Calculated properties

[DFT (r2SCAN)] HfO12Sn4Zr3 (#1): theoretical least direct gap = 2.68 eV
[hybrid DFT (HSE06)] Li2MgSiTe4 (#82): theoretical least direct gap = 2.65 eV, theoretical band gap with spin-orbit coupling = 2.32 eV
[hybrid DFT (HSE06)] MgS2Tl2 (#72): theoretical least direct gap = 2.07 eV
[hybrid DFT (HSE06)] Bi13O20 (#146): theoretical least direct gap = 2.44 eV
[r2SCAN+U] Fe2GeO7Ra2 (#4): theoretical least direct gap = 2.86 eV
[HSE06+D3] Cs2MgGeTe2Se2 (P-421m): theoretical least direct gap = 2.08 eV, theoretical band gap with spin-orbit coupling = 1.82 eV, density = 4.92 g/cm³, energy above competing phases = 47 meV/atom
[hybrid DFT (HSE06)] Ba3BiO5 (P-1): theoretical least direct gap = 1.57 eV, theoretical band gap with spin-orbit coupling = 1.50 eV
[hybrid DFT (HSE06)] F8HfSn2 (#12): theoretical least direct gap = 5.39 eV